First-principles data

[r2SCAN] sinoite (disilicon dinitride oxide), hydrogen interstitial (Hᵢ), spin-polarized, total moment 1 μB at charge state 0 and 0 μB at charge state -1 (remark: one charge is never the lowest (negative U); such values missed their lab check): reorganisation energy λ for q = 0, starting at the q = -1 equilibrium geometry = 2.08 eV, reorganisation energy λ for q = -1, starting at the q = 0 equilibrium geometry = 2.40 eV
[HSE06] monoclinic zirconium oxide, tellurium-for-oxygen substitution (TeO), O site with Zr coordination number 3 and average bond distance 2.09 Å, supercell moment 0 μB for charge 0, 1 μB for charge -1 (remark: such values missed their lab check): reorganisation energy λ for q = 0, starting at the q = -1 equilibrium geometry = 0.85 eV, HR factor, q = 0, starting at the q = -1 geometry = 19, 1D effective phonon energy ħΩ, charge 0, 0/-1 CCD = 37 meV, 1D effective phonon energy ħΩ, charge -1, 0/-1 CCD = 33 meV
[DD-r²SCAN] w-aluminium nitride, silicon-for-nitrogen substitution (SiN), spin-polarized, total moment 1 μB at charge state +4 and 2 μB at charge state +3 (remark: it has rearranged away from the named sites; one charge is never the lowest (negative U); an unsure charge correction; such values missed their lab check): reorganisation energy λ for q = +4, starting at the q = +3 equilibrium geometry = 1.33 eV, reorganisation energy λ for q = +3, starting at the q = +4 equilibrium geometry = 2.10 eV
[HISS] monoclinic hafnium dioxide [P2₁/c], strontium-for-hafnium substitution (SrHf), M_tot = 2 μ_B at q = +2, M_tot = 1 μ_B at q = +1, metastable state at q = +2 (remark: from an extrapolated curve; such values missed their lab check): reorganisation energy λ for q = +2, starting at the q = +1 equilibrium geometry = 1.38 eV, HR factor, q = +2, starting at the q = +1 geometry = 45
[r2SCAN] 4H-carborundum, carbon self-interstitial (Cᵢ), M_tot = 2 μ_B at q = 0, M_tot = 1 μ_B at q = -1, metastable state at q = 0 (remark: such values missed their lab check): reorganisation energy λ for q = 0, starting at the q = -1 equilibrium geometry = 0.99 eV, HR factor, q = 0, starting at the q = -1 geometry = 22, 1D effective phonon energy ħΩ, charge 0, 0/-1 CCD = 42 meV, reorganisation energy λ for q = -1, starting at the q = 0 equilibrium geometry = 0.74 eV, HR factor, q = -1, starting at the q = 0 geometry = 13, 1D effective phonon energy ħΩ, charge -1, 0/-1 CCD = 53 meV
[HSE06] diamond cubic elemental silicon, iron substitutional (FeSi), spin-polarized, total moment 4 μB at charge state 0 and 5 μB at charge state -1 (remark: the spin is unsure; such values missed their lab check): reorganisation energy λ for q = 0, starting at the q = -1 equilibrium geometry = 0.08 eV, HR factor, q = 0, starting at the q = -1 geometry = 3.9, 1D effective phonon energy ħΩ, charge 0, 0/-1 CCD = 20 meV, reorganisation energy λ for q = -1, starting at the q = 0 equilibrium geometry = 0.09 eV, HR factor, q = -1, starting at the q = 0 geometry = 4.4, 1D effective phonon energy ħΩ, charge -1, 0/-1 CCD = 20 meV
[r2SCAN] alpha-quartz SiO2 [P3221], interstitial K, net spin 1 μB at charge 0 and 0 μB at charge -1, in a metastable form at charge -1 (remark: one charge is never the lowest (negative U); from an extrapolated curve; such values missed their lab check): reorganisation energy λ for q = -1, starting at the q = 0 equilibrium geometry = 1.30 eV, HR factor, q = -1, starting at the q = 0 geometry = 39
[HSE06] wurtzite GaN [P63mc], N on Ga's site, net spin 0 μB at charge 0 and 1 μB at charge -1, in a metastable form at charge 0 (remark: such values missed their lab check): reorganisation energy λ for q = 0, starting at the q = -1 equilibrium geometry = 0.88 eV, HR factor, q = 0, starting at the q = -1 geometry = 25, 1D effective phonon energy ħΩ, charge 0, 0/-1 CCD = 31 meV, reorganisation energy λ for q = -1, starting at the q = 0 equilibrium geometry = 0.64 eV, HR factor, q = -1, starting at the q = 0 geometry = 21, 1D effective phonon energy ħΩ, charge -1, 0/-1 CCD = 25 meV
[HSE06] rutile TiO2 [P42/mnm], Ag on Ti's site, net spin 1 μB at charge -2 and 0 μB at charge -3 (remark: depends on the cell's size; such values missed their lab check): reorganisation energy λ for q = -2, starting at the q = -3 equilibrium geometry = 0.81 eV, HR factor, q = -2, starting at the q = -3 geometry = 17, 1D effective phonon energy ħΩ, charge -2, -2/-3 CCD = 39 meV, reorganisation energy λ for q = -3, starting at the q = -2 equilibrium geometry = 0.84 eV, HR factor, q = -3, starting at the q = -2 geometry = 19, 1D effective phonon energy ħΩ, charge -3, -2/-3 CCD = 36 meV
[r2SCAN] beta-trisilicon tetranitride, silver-for-silicon substitution (AgSi), spin-polarized, total moment 3 μB at charge state 0 and 2 μB at charge state -1 (remark: from an extrapolated curve; such values missed their lab check): reorganisation energy λ for q = 0, starting at the q = -1 equilibrium geometry = 0.48 eV, HR factor, q = 0, starting at the q = -1 geometry = 11
[HISS] monoclinic gallia, carbon interstitial (Cᵢ), M_tot = 0 μ_B at q = 0, M_tot = 1 μ_B at q = -1, metastable state at q = 0 (remark: a lower electronic state was found; such values missed their lab check): reorganisation energy λ for q = 0, starting at the q = -1 equilibrium geometry = 2.01 eV
[r2SCAN] InGaZnO4 [P2/m], Rh on Ga's site, with its cations ordered, net spin 2 μB at charge 0 and 1 μB at charge -1 (remark: one charge would lose its carrier to a band; from an extrapolated curve; such values missed their lab check): reorganisation energy λ for q = -1, starting at the q = 0 equilibrium geometry = 0.82 eV, HR factor, q = -1, starting at the q = 0 geometry = 34